DFT results

otherwise H-covered Si(001)-2×1, reaction SnH4(g) → SnH3* + H* (dissociative adsorption) at the two atoms of one dimer (bare Si and bare Si), 2.36 nm² cell / HSE06-D3(BJ)//r2SCAN+rVV10 with a CCSD(T) cluster correction (remark: not checked against measurements) / adsorption energy before reaction (negative if bound): -0.52 eV / reaction energy (from the separated reactants to the product): -2.76 eV
α-quartz SiO2(0001) with 9.7 F per nm², etch step (*O)2SiF2 + CF2(g) → (*O)SiF2-CF2-*O (CF2 inserting into the Si-O back bond), 1.44 nm² cell / HSE06-D3(BJ)//r2SCAN+rVV10 with a ωB97M-V cluster correction (remark: not checked against measurements) / adsorption energy before reaction (negative if bound): -0.20 eV / reaction energy (from the separated reactants to the product): -0.34 eV
pristine amorphous Al$_2$O$_3$ surface, ligand transfer O* + SO2Cl2 → O-SO2Cl* + Cl*, which hands Cl to a top Al atom (originally bonded to 3 O), surface unit cell of 1.11 nm² / ωB97M-V//r2SCAN+rVV10 (remark: not checked against measurements; one patch of a glass that a learned potential made) / adsorption energy before reaction (negative if bound): -0.96 eV / reaction energy (from the separated reactants to the product): -2.86 eV / reaction energy (from the separated reactants to the product, at the best site found): -2.93 eV
otherwise H-covered Si(001)-2×1, reaction SiH3CH3(g) → SiH3* + CH3* (dissociative adsorption) at the two atoms of one dimer (bare Ge and bare Ge), 2.36 nm² cell / rev-vdW-DF2//r2SCAN+rVV10 (remark: not checked against measurements) / adsorption energy before reaction (negative if bound): -0.45 eV / reaction energy (from the separated reactants to the product): -1.45 eV
adsorbate-free GaAs(001)-β2(2×4), reaction H2(g) → H* + H* (dissociative adsorption) at the two atoms of one dimer (bare As and bare As), top-layer dimer, 2.55 nm² cell / ωB97M-V//r2SCAN+rVV10 (remark: not checked against measurements) / adsorption energy before reaction (negative if bound): -0.12 eV / reaction energy (from the separated reactants to the product): 0.99 eV
β-Si3N4(0001) with 6.0 OH and 6.0 NH per nm², etch step (*N)2(*NH)SiF + H2O(g) → (*N)2SiF(OH)···*NH2 (H2O adding across the Si-N back bond (to *NH)), 1.50 nm² cell / HSE06-D3(BJ)//r2SCAN+rVV10 with a ωB97M-V cluster correction (remark: not checked against measurements; the surface is metastable, as it has a lower form) / adsorption energy before reaction (negative if bound): -0.54 eV / reaction energy (from the separated reactants to the product): 0.65 eV
fluorine-terminated m-ZrO$_2$($\bar{1}$11) with a F surface density of 18.0 nm⁻², ligand transfer F* + Ga(NMe2)3 → NMe2* + GaF(NMe2)2, which hands NMe2 to a top Zr atom (originally bonded to 5 F and 3 O), surface unit cell of 1.33 nm² / HSE06-D3(BJ)//r2SCAN+rVV10 (remark: not checked against measurements; the starting site has a lower form; the surface is metastable, as it has a lower form) / adsorption energy before reaction (negative if bound): -1.20 eV / reaction energy (from the separated reactants to the separated products): 0.21 eV / reaction energy (from the separated reactants to the adsorbed products, before desorption): -1.40 eV / desorption energy of the gaseous product: 1.61 eV / reaction energy (from the separated reactants to the separated products, in the surface's lowest form found): 0.12 eV
4H-SiC(0001), with one OH on each top Si atom, reaction O-H* + Hf(NMe2)4 → O-Hf(NMe2)3* + HNMe2 (first ligand exchange), surface cell area 0.98 nm² / ωB97M-V//r2SCAN+rVV10 (remark: not checked against measurements; on the hexagonally stacked one of this polytype's two terraces) / adsorption energy before reaction (negative if bound): -0.92 eV / reaction energy (from the separated reactants to the separated products, at the best site found): -2.19 eV